Calculated properties

| Crystal | Case | Functional | Remark | Result |
|---|---|---|---|---|
| amorphous HfO2 with 6.7 OH/nm² | reaction [CHO2]* + Hf(NMe2)4 → NMe2* + [CHO2]Hf(NMe2)3* (Hf(NMe2)4 = tetrakis(dimethylamido)hafnium) at a full inhibitor layer of HCOOH (bound by HCOOH + OH* → CHO2* + H2O; 6.7 per nm²), less one molecule per cell,, supercell area of 1.19 nm² | rev-vdW-DF2//r²SCAN+rVV10 | not checked against measurements; one patch of a glass that a learned potential made | reaction energy (from the separated reactants to the adsorbed products) -1.50 eV |
| clean Co(0001) | reaction CoCp(CO)2 → Co(C5H5)(CO)* + CO* (CoCp(CO)2 = dicarbonyl(cyclopentadienyl)cobalt) at a full inhibitor layer of (dimethylamino)trimethylsilane (bound by SiMe3(NMe2) → SiC5H14N* + ½ H2; 2.0 per nm²), supercell area of 1.47 nm² | r²SCAN+rVV10 | not checked against measurements | reaction energy (from the separated reactants to the adsorbed products) -1.89 eV |
| clean TiN(100) surface | reaction MoO2Cl2 → MoO2Cl* + Cl* at a full inhibitor layer of 1,3-diisopropylimidazol-2-ylidene (bound by IiPr → C9H15N2* + ½ H2; 1.7 per nm²), supercell area of 1.78 nm² | r²SCAN+rVV10 | not checked against measurements; its electronic state is in doubt | reaction energy (from the separated reactants to the adsorbed products) -3.70 eV |
| model SiOCH: methylated a-SiO2, 2.8 Si-CH3 nm⁻², 1.4 OH nm⁻² | reaction O-H* + Co(iPr-amd)2 → O-Co(iPr-amd)* + HiPr-amd (Co(iPr-amd)2 = bis(N,N'-diisopropylacetamidinato)cobalt) at a full inhibitor layer of (dimethylamino)trimethylsilane (bound by SiMe3(NMe2) + H* → SiC3H9* + C2H7N; 0.7 per nm²), supercell area of 1.45 nm² | r²SCAN+rVV10 | not checked against measurements; its electronic state is in doubt; one patch of a glass that a learned potential made; the slab may have a lower form | reaction energy (from the separated reactants to the adsorbed products) -0.65 eV |
| clean W(110) | reaction [C7H5O2]* + MoCl5 → Cl* + [C7H5O2]MoCl4* at a full inhibitor layer of benzoic acid (bound by PhCOOH → C7H5O2* + ½ H2; 2.0 per nm²), supercell area of 1.48 nm² | rev-vdW-DF2//r²SCAN+rVV10 | not checked against measurements | reaction energy (from the separated reactants to the adsorbed products) -1.38 eV |
| clean Ru(0001) | reaction HfCl4 → HfCl3* + Cl* at a full inhibitor layer of imidazole (bound by imidazole → C3H3N2* + ½ H2; 4.4 per nm²), supercell area of 1.57 nm² | r²SCAN+rVV10 | not checked against measurements; the inhibitors move aside, over an unknown barrier | reaction energy (from the separated reactants to the adsorbed products) -1.07 eV |
| Si(100)-(2×1), with one OH and one H on each dimer, and every OH on the same side of the row | reaction O-H* + MoCl5 → O-MoCl4* + HCl at a full inhibitor layer of (dimethylamino)trimethylsilane (bound by SiMe3(NMe2) + H* → SiC3H9* + C2H7N; 3.4 per nm²), less one molecule per cell,, 1.18 nm² cell | optB88-vdW//r²SCAN+rVV10 | not checked against measurements | reaction energy (from the separated reactants to the adsorbed products) -1.12 eV; reaction energy (from the separated reactants to the separated products) -0.79 eV |
| clean Cu(110) | reaction MoO2Cl2 → MoO2Cl* + Cl* at a full inhibitor layer of (dimethylamino)trimethylsilane (bound by SiMe3(NMe2) → SiC5H14N* + ½ H2; 1.9 per nm²), less one molecule per cell,, supercell area of 1.08 nm² | rev-vdW-DF2//r²SCAN+rVV10 | not checked against measurements | reaction energy (from the separated reactants to the adsorbed products) -2.34 eV |